Simulation summary

## hexagonal MoP (molybdenum monophosphide) (No. 187)
DFT-PBEsol results
formation energy from the elements: -0.8 eV per atom

## hexagonal TaNbCo6 (No. 187)
DFT-PBEsol results
lattice constant a: 5.098 Å
unit cell dimension c: 4.093 Å
volumetric mass density: 11.31 g cm⁻³
average nearest-neighbor distance: 2.448 Å
minimum first-shell coordination distance d_min of Ta: 2.550 Å
maximum first-shell Ta–neighbour separation r_max: 2.568 Å

## Ni2SeO (P4/mmm), at 2.5 GPa
PET-OMat-S (machine-learned potential) results
mean atomic volume: 13 A^3/atom

## monoclinic TaNbO5 (No. 6), uniaxially strained by -1.5% along [001]
DFT-PBE results
maximum first-shell O–neighbour separation r_max: 2.170 Å
⟨ε⊥⟩: 0.562 %

## monoclinic HfZrGe2O8 (No. 12), uniaxially strained by +1% along [010]
DFT-r2SCAN results
electron band mass: 0.35 m0

## trigonal La2MgIn9 (No. 164), biaxial ε∥ = +3%, (0001) plane
DFT-r2SCAN results
mean atomic volume: 27 A^3/atom

## hexagonal Sc2GaN3 (No. 187), P3m1 chemical order, 33% hetero-pairs
DFT-PBE results
ΔE relative to the P3m1 ordered structure (17% unlike pairs): 12.61 meV/atom

## TiO2 (P3221), -1.6% uniaxial strain along [1-100]
PBEsol+U results
calculated VBM–CBM gap: 3.8 eV
measured: TiO2 (TiO2(B)): band gap 3.0 eV (n-type)